Simulation summary

According to HSE06, BaAg2Ga [R-3m, no. 166] has a bulk elastic modulus of 39 GPa. At the PBEsol level, SrMgAu2Si2 [P-3m1, no. 164] shows a bulk elastic modulus of 81 GPa. At the HSE06 level, Sc2NiPd [P4/mmm, no. 123] shows a bulk elastic modulus of 115 GPa. According to PET-OMat-S (machine-learned potential), MgSc2SiO6 [R-3, no. 148] has a bulk elastic modulus of 140 GPa. According to PBEsol, LuLi5F8 [I-4m2, no. 119] has a bulk elastic modulus of 78 GPa. According to PET-OMAD-S (machine-learned potential), InAl2P2Sb [P3m1] has a bulk elastic modulus of 64 GPa. According to SevenNet-0 (machine-learned potential), Hf4ZnGaN2 [P-6m2] has a bulk elastic modulus of 139 GPa. At the PET-MAD-S 1.6+D3(BJ) (machine-learned potential) level, Rb2PdClF2Br [Amm2, no. 38] shows a bulk elastic modulus of 23 GPa. At the PBEsol level, BaSr2NiSi2O8 [P-3m1, no. 164] shows a bulk elastic modulus of 114 GPa. According to PET-OMat-S (machine-learned potential), NiPt2B3 [C2/m, no. 12] has a bulk elastic modulus of 182 GPa. At the MACE-MPA-0 (machine-learned potential) level, BaFe2Si2N [I4/mmm, no. 139] shows a bulk elastic modulus of 92 GPa. At the LDA level, Hf3ZrC [Pm-3m, no. 221] shows a bulk elastic modulus of 155 GPa. According to WC, LaGaAl [P-6m2, no. 187] has a bulk elastic modulus of 69 GPa. According to PET-MAD-S 1.6 (machine-learned potential), LaIrAl6 [P4/mmm] has a bulk elastic modulus of 94 GPa. At the PBEsol level, ZrZn5 [Cmmm, no. 65] shows a bulk elastic modulus of 104 GPa. At the PBEsol level, Ba2Sr3Pd [Immm, no. 71] shows a bulk elastic modulus of 14 GPa.